Formula	Space group	System	Theory	Remark	Result	measured
CuGaAsCl	I2_12_12_1, no. 24	-	PBE+D3(BJ)	doubtful: it includes the strain energy of another functional's geometry	ΔHf -0.23 eV/atom	-
SnO2	C2	+2% biaxial strain in the (001) plane, other dimensions held	PBE0@PBE	-	computed Eg (direct) 4.691 eV	SnO2 (P42/mnm): band gap 3.5 eV (n-type electrode)
Ti6Co7Al16	Fm-3m	-	GGA-PBE	-	ΔHf -0.51 eV/atom	-
Ta4NbC5	R-3m	-	GGA-PBE	-	average volume per atom 11.2 Å³/atom	-